First-principles data

a constant relaxation time in r2SCAN with spin-orbit coupling run on Bi2PoTe2 in C2/m, temperature: 300 finished: Seebeck coefficient S at 300 K and zero doping = 115 μV/K
a constant relaxation time in r2SCAN with spin-orbit coupling run on cubic CdGa6GeAs8 in F-43m, No. 216, temperature: 300 finished: Seebeck coefficient S at 300 K and zero doping = -30 μV/K